Computed values

1T-HfTe2 (P-3m1), at 1.5 GPa
functional: rev-vdW-DF2
DOS near E_F (about ±0.2 eV): 0.236 states/eV per atom
average Fermi velocity: 4.272 10⁵ m/s

inverse Heusler CoFe2Ge
functional: r2SCAN+SOC
DOS near E_F (about ±0.2 eV): 0.662 states/eV per atom
maximum site-projected spin moment: 2.814 μ_B
maximum magnitude of the site-projected orbital moment: 0.046 μ_B

TlBaLiSb2 (I-4m2)
functional: PBEsol+D3(BJ)
DOS near E_F (about ±0.2 eV): 0.193 states/eV per atom

Ni2CuAl3 (Cmmm)
functional: mBEEF
DOS near E_F (about ±0.2 eV): 0.257 states/eV per atom

SnInCu6 (P-6m2), same cell size and shape as Ni6InSn
functional: r2SCAN+SOC
DOS near E_F (about ±0.2 eV): 0.272 states/eV per atom

PdRuF6 (R-3), -0.5% biaxial strain in the (0001) plane
functional: PBEsol
remark: doubtful: two programs disagree under PBEsol
DOS near E_F (about ±0.2 eV): 0.751 states/eV per atom

TaV2 (I4/mmm)
functional: r2SCAN
DOS near E_F (about ±0.2 eV): 1.414 states/eV per atom
average Fermi velocity: 3.553 10⁵ m/s
Drude plasma energy ħω_p averaged over directions: 6.027 eV
ab-plane unscreened plasma frequency: 6.582 eV
c-axis Drude plasma frequency: 4.723 eV
ρ × λ (directional average): 5.519 10⁻¹⁶ Ω m²

Co5Fe (P-62m)
functional: PBEsol
DOS near E_F (about ±0.2 eV): 1.046 states/eV per atom
degree of spin polarisation around E_F: -52.93 %
maximum site-projected spin moment: 2.395 μ_B

InZnTiHf (P4mm), (001) in-plane biaxial strain of +1.2%
functional: r2SCAN+SOC
DOS near E_F (about ±0.2 eV): 0.938 states/eV per atom
average Fermi velocity: 2.543 10⁵ m/s
strain energy: 1.804 meV per atom
mean in-plane normal stress in the tension-positive convention: 1.151 GPa

RuMo3 (P2/m)
functional: r2SCAN+SOC
DOS near E_F (about ±0.2 eV): 0.922 states/eV per atom
average Fermi velocity: 4.477 10⁵ m/s

BaSrZn2SiGa (P3m1)
functional: r2SCAN
remark: doubtful: the average over energy may be far from the value at the Fermi level itself, and can even change the other way
DOS near E_F (about ±0.2 eV): 0.529 states/eV per atom

Ga2IrCu (Fm-3m), same cell size and shape as LiIrGa2
functional: r2SCAN+rVV10
DOS near E_F (about ±0.2 eV): 0.376 states/eV per atom
average Fermi velocity: 8.409 10⁵ m/s